DFT results

Si3Ti5 [P6_3/mcm], molybdenum replacing titanium, most stable of the symmetry-inequivalent sites; r2SCAN (remark: not checked against measurements); Mo impurity formation energy, referenced to bulk Mo and bulk Ti 0.14 eV
interstitial O in amorphous InGaZnO4 (cooled at 270 K/ps), at a site where it rests at charge 0 as a peroxide ion, with O bonded to Zn at 2.00 Å, In at 2.09 Å, and O bonded to In at 2.12 Å, Zn at 2.27 Å, Zn at 2.32 Å; r2SCAN (remark: a learned potential made the glass; not checked against measurements, and a related check on crystals missed; one site in one model; includes a lasting rearrangement of the glass); (0/2−) CTL above the VBM 0.13 eV
defective monoclinic HfO2 (P21/c) containing non-charge-compensated O vacancies, 1.56% of O sites, epitaxially constrained to the polar phase's +2% biaxially strained (001) plane, in its own most stable orientation, Hf32O63 cell; HSE06 on r2SCAN+rVV10 geometries (remark: not checked against measurements); calculated band-gap energy (counting any defect levels) 2.69 eV
non-crystalline In–Ga–Zn oxide with [In]:[Ga]:[Zn] = 1:1:4, O atom (bonded to 1 Ga and 3 Zn; 3.24 Å from the defect) at an O vacancy (charge 0; the missing O was bonded to 1 In, 1 Ga and 2 Zn; nearest metals Ga at 1.6 Å, Zn at 1.7 Å, In at 2.4 Å, Zn at 2.6 Å and Zn at 3.3 Å); r2SCAN (remark: such values missed their lab check; a learned potential made the glass); ¹⁷O quadrupolar coupling constant C_Q -2.36 MHz; EFG asymmetry parameter η 0.70
bare Ru(0001) slab, tetrakis(dimethylamido)hafnium adsorbed on a full inhibitor layer of N,N-dimethylaniline (bound by PhNMe2 → C8H10N* + ½ H2; 1.9 per nm²), in-plane cell area 1.57 nm²; transition-state theory on r2SCAN+rVV10 (remark: not checked against measurements; with estimated vibrations); activation energy of non-dissociative desorption at 250 °C (Arrhenius) 0.82 eV; log10 of the frequency factor for molecular desorption in s⁻¹ at 250 °C 19.1; log10 of the molecular desorption rate constant in s⁻¹ at 150 °C 9.3; log10 of the molecular desorption rate constant in s⁻¹ at 250 °C 11.2; log10 of the molecular desorption rate constant in s⁻¹ at 350 °C 12.5
α-quartz SiO2 [P3221], As on Si's site next to N on O's site, charge +1, spin 1/2, about C1 symmetry, nucleus: Si with 3 O at 1.59 to 1.60 Å and 1 N at 1.76 Å, 1.76 Å from the atom with the most spin; r2SCAN on HSE06 geometries; spin-up minus spin-down electron count in the atom's Voronoi cell -0.005 electrons
Si(100)-(2×1):F with one F on each dimer atom, etch step (*Ge)(*Si)SiF2 + F2(g) → (*Si)SiF3 + *GeF (F2 breaking the Si-Ge back bond; once the site has reacted with 1 F2; Ge in place of one of the site's Si neighbours), 1.18 nm² slab cell; r2SCAN+rVV10 (remark: not checked against measurements; a ligand bridges two atoms, which the equation doesn't show); reaction energy from the separated reactants to the product -6.99 eV
the gas-phase dissociative electron attachment e⁻ + AlH2(OSiMe3) → AlH2⁻ + OSiMe3; B2GP-PLYP-D3(BJ)//ωB97X-D3(BJ) (remark: not checked against measurements); thermochemical reaction threshold ΔE(0 K) 4.93 eV
gas-phase dissociative ionization e⁻ + Ru(allyl)(CO)3 → Ru(CO)3⁺ + allyl + 2 e⁻; r2SCAN-D4//ωB97X-D3(BJ) (remark: not checked against measurements); thermochemical reaction threshold ΔE(0 K) 10.21 eV
metal-insulator-metal stack (monoclinic HfO2(001), Ti3AlC(001) electrodes), mean line of the regular O atoms 3 to 5.5 Å from the metal in the monoclinic HfO2(001) in a stack; r2SCAN ΔSCF (remark: one small model of the interface; the oxide's binding energies are probably too high); BE(O 1s) from the Fermi level after calibration against a single measured line 531.75 eV
antipolar orthorhombic (Pbca) HfO2 doped with 3.12 cat.% Sr, charge-compensated by oxygen vacancies on 1.56% of the O sites, in-plane cell vectors of the polar phase's (001) plane scaled by -2% biaxial strain, own orientation of lowest energy, one special quasi-random Hf31SrO63 cell; r2SCAN+rVV10; effective coordination of Sr atoms 6.3; average bond length of Sr 2.459 Å; effective coordination of Hf atoms 6.7; average bond length of Hf 2.128 Å; effective coordination of O atoms 3.4; average bond length of O 2.128 Å
slab model of the monoclinic HfO2 (111) surface (P21/c, free-standing, 5 cation layers), 4 H2O adsorbed on each surface per 49 Å² cell; r2SCAN on r2SCAN+rVV10 geometries (remark: not checked against measurements); relative energy (references: bulk monoclinic P21/c and free H2O, 0 K) -57.9 meV per cation
O_i defect in amorphous Ga-Zn oxide, cation ratio Ga:Zn = 2:1, peroxide site, bond lengths at q = 0: O(1)–Ga 1.89 Å, O(1)–Zn 2.22 Å, O(2)–Ga 1.86 Å, O(2)–Zn 2.05 Å; r2SCAN (remark: a learned potential made the glass; not checked against measurements, and a related check on crystals missed; a single hole may be bound too weakly; one site in one model); defect correlation energy U_eff -0.22 eV
fluorinated bixbyite In2O3(111), with 3.4 F per nm², reaction In(hfac)3* → In vacancy + In(hfac)3(g) at a top In atom (originally bonded to 3 O and 3 F), 1.78 nm² cell; ωB97M-V//r2SCAN+rVV10 (remark: not checked against measurements; a state may be metastable); desorption energy of the etching product 3.48 eV
bare TiN(100), reaction WCl5 → WCl4* + Cl*, 1.16 nm² cell, gas at 10 Pa; transition-state theory on rev-vdW-DF2//r2SCAN+rVV10 (remark: this method missed its lab check on sticking probabilities; its electronic state is in doubt; the product can fall back, so it assumes a further step that takes 1 s); log10(r_net / s⁻¹) per site at 150 °C, competing reactions neglected 1.2; log10(r_net / s⁻¹) per site at 250 °C, competing reactions neglected 1.1; log10(r_net / s⁻¹) per site at 350 °C, competing reactions neglected 1.0; log10(r_net / s⁻¹) per site at 450 °C, competing reactions neglected 0.9
amorphous SiC:H dielectric whose H atomic fraction is 42% (represented by Si40C44H60), one H2O molecule, most stable location in one simulation box, center-to-nearest-atom distance in undisturbed glass: 2.45 Å, shortest H···H contact: 1.74 Å; PBE0-D3(BJ) on r2SCAN+rVV10 geometries (remark: not checked against measurements; the glass is a bond-switching model); dissolution energy (referenced to the free gas, negative if favorable) -0.38 eV